Calculated properties

## Sc<sub>3</sub>Co<sub>2</sub>Ga [P4/mmm], -3.6% strain applied along the [001] axis
optB86b-vdW results
density of states within about 0.2 eV of the Fermi energy: 0.513 states/eV per atom
spin polarization near E<sub>F</sub>: 24.02 %
maximum local spin moment: 0.634 μB

## Ti2PtNiCu2Al2 [P-4m2]
r²SCAN results
remark: doubtful: the average over energy may be far from the value at the Fermi level itself, and can even change the other way
density of states within about 0.2 eV of the Fermi energy: 0.434 states/eV per atom

## Ta3Cu2Al3 [P3m1]
LDA results
density of states within about 0.2 eV of the Fermi energy: 0.440 states/eV per atom

## PtAl<sub>4</sub>Ga [P4/mmm]
optB88-vdW results
density of states within about 0.2 eV of the Fermi energy: 0.265 states/eV per atom

## V<sub>2</sub>W<sub>3</sub>CN<sub>4</sub> [P3m1]
GGA-PBEsol results
density of states within about 0.2 eV of the Fermi energy: 0.394 states/eV per atom
shear modulus (VRH average): 246.6 GPa
E<sub>VRH</sub>: 608.8 GPa
stiffness matrix element C11: 713.9 GPa
stiffness matrix element C12: 184.7 GPa
stiffness matrix element C13: 195.2 GPa

## Ti<sub>2</sub>CO [R3m]
N12 results
density of states within about 0.2 eV of the Fermi energy: 0.228 states/eV per atom
Fermi velocity averaged over the Fermi surface: 2.868 10⁵ m/s

## HfIrCo4 [F-43m]
LDA results
density of states within about 0.2 eV of the Fermi energy: 1.355 states/eV per atom
spin polarization near E<sub>F</sub>: -64.23 %
maximum local spin moment: 1.431 μB

## PtTe<sub>2</sub> [P-3m1], +0.5% strain applied along the [11-20] axis
PBEsol+SOC results
density of states within about 0.2 eV of the Fermi energy: 0.446 states/eV per atom
Fermi velocity averaged over the Fermi surface: 5.012 10⁵ m/s

## Cu<sub>3</sub>PSe<sub>4</sub> [P-43m], +1% isotropic strain within the (001) plane
LDA results
density of states within about 0.2 eV of the Fermi energy: 0.378 states/eV per atom

## 1T-NbTe<sub>2</sub> [P-3m1]
vdW-DF-C09 results
density of states within about 0.2 eV of the Fermi energy: 0.685 states/eV per atom
Fermi velocity averaged over the Fermi surface: 4.328 10⁵ m/s

## LaAg<sub>2</sub>Al [Fm-3m]
HSE results
density of states within about 0.2 eV of the Fermi energy: 0.341 states/eV per atom
Fermi velocity averaged over the Fermi surface: 6.526 10⁵ m/s

## SrRuRhP<sub>2</sub> [I-4m2]
HSE03 results
density of states within about 0.2 eV of the Fermi energy: 0.270 states/eV per atom

## RhNi2Zn3 [P4/mmm]
HSE results
density of states within about 0.2 eV of the Fermi energy: 0.233 states/eV per atom

## Hf<sub>2</sub>MoPt [P4/mmm]
GGA-PBEsol results
density of states within about 0.2 eV of the Fermi energy: 0.687 states/eV per atom
Fermi velocity averaged over the Fermi surface: 4.122 10⁵ m/s
shear modulus (VRH average): 71.41 GPa
E<sub>VRH</sub>: 190.2 GPa
stiffness matrix element C11: 285.9 GPa
stiffness matrix element C12: 157.3 GPa

## Sc<sub>2</sub>TiN<sub>3</sub> [Immm]
HSE results
density of states within about 0.2 eV of the Fermi energy: 0.188 states/eV per atom

## Hf<sub>4</sub>AlSiC<sub>2</sub> [P-6m2], with the lattice vectors of Ti<sub>4</sub>AlSiC<sub>2</sub>
vdW-DF3-opt1 results
density of states within about 0.2 eV of the Fermi energy: 0.329 states/eV per atom